According to B2GP-PLYP-D3(BJ)//ωB97X-D3(BJ), gaseous Ti(OH)3⁻ (singlet, anion of: trihydroxotitanium) has a ΔE_elec(triplet − singlet) of 0.24 eV.
At the PBE0-D3(BJ)//ωB97X-D3(BJ) level, gaseous Rh(CO)(PH3)⁺ (singlet, cation of: carbonyl(phosphine)rhodium) (remark: a ground state's spin is unsure) shows a ΔE_elec(triplet − singlet) of 0.21 eV.
According to ωB97M-V//ωB97X-D3(BJ), gaseous RhCl2(NH2) (name: amidodichlororhodium) (remark: a ground state's spin is unsure) has a ΔE_elec(triplet − singlet) of -0.02 eV.
At the r²SCAN-D4//ωB97X-D3(BJ) level, gaseous Rh(CO)⁻ (singlet, anion of: carbonylrhodium) shows a ΔE_elec(triplet − singlet) of 0.70 eV.
According to ωB97M-V//ωB97X-D3(BJ), gaseous ZrCl(NH2)2⁻ (singlet, anion of: diamidochlorozirconium) has a ΔE_elec(triplet − singlet) of 0.41 eV.
According to ωB97M-V//ωB97X-D3(BJ), gaseous RhCl4⁺ (singlet, cation of: rhodium tetrachloride) has a ΔE_elec(triplet − singlet) of 0.52 eV.
According to ωB97M-V//ωB97X-D3(BJ), gaseous RuOCl2 (name: dichlorooxoruthenium) (remark: a ground state's spin is unsure) has a ΔE_elec(triplet − singlet) of 0.16 eV.
According to B2GP-PLYP-D3(BJ)//ωB97X-D3(BJ), gaseous Ni(PH3) (name: (phosphine)nickel) has a ΔE_elec(triplet − singlet) of 1.36 eV.